Simulation summary

Mg3SSeTe (space group No. 44) / r2SCAN (remark: doubtful) / hole mass (harmonic mean over directions): 0.729 m_e
TlHBr (space group No. 71) / WC / hole mass (harmonic mean over directions): 0.543 m_e
zinc zirconium oxide Zn6ZrO8 (space group No. 225) / PBEsol+U+D3(BJ)-ATM / hole mass (harmonic mean over directions): 0.905 m_e / shear modulus (Hill average): 66.63 GPa / Young's modulus (Hill average): 175.1 GPa / elastic constant C11: 225.0 GPa / elastic constant C12: 122.9 GPa
lithium zinc thorium telluride Li2ZnThTe4 (space group No. 10) / r2SCAN / hole mass (harmonic mean over directions): 0.501 m_e
ordered Lu2Te1.5S1.5 (space group No. 6) / r2SCAN / hole mass (harmonic mean over directions): 0.385 m_e / highest zone-centre vibration of the computed cell: 297.7 cm⁻¹
Sc2AlN3 (space group P2/m) / r2SCAN / hole mass (harmonic mean over directions): 0.352 m_e / shear modulus (Hill average): 168.8 GPa / Young's modulus (Hill average): 404.4 GPa / Poisson's ratio (Hill average): 0.198 / longitudinal speed of sound in a polycrystal: 10.34 km/s
ordered Mg0.5Zn0.5Se0.75Te0.25 (space group No. 160) / PBEsol / hole mass (harmonic mean over directions): 0.288 m_e / shear modulus (Hill average): 19.45 GPa / Young's modulus (Hill average): 51.83 GPa / elastic constant C11: 83.68 GPa / elastic constant C12: 38.12 GPa
Cd2Al2S2Se3 (space group P-3m1) / r2SCAN+D3(BJ) / hole mass (harmonic mean over directions): 0.500 m_e
strontium bismuth tantalum oxide Sr2BiTaO6 (space group No. 12) / r2SCAN / hole mass (harmonic mean over directions): 0.490 m_e / highest zone-centre vibration of the computed cell: 767.9 cm⁻¹
ordered Sc0.5In0.5N (space group No. 8) / MS1 (remark: doubtful) / hole mass (harmonic mean over directions): 0.619 m_e
BiIn2LaTe6 (space group Cm) / HSE06+D3(BJ) (remark: doubtful) / hole mass (harmonic mean over directions): 0.293 m_e
CdAsS2Br (space group No. 12) / rMS-RPBEl (remark: doubtful: it relaxed to a cell whose proportions differ from the given one's by over 8%) / hole mass (harmonic mean over directions): 1.360 m_e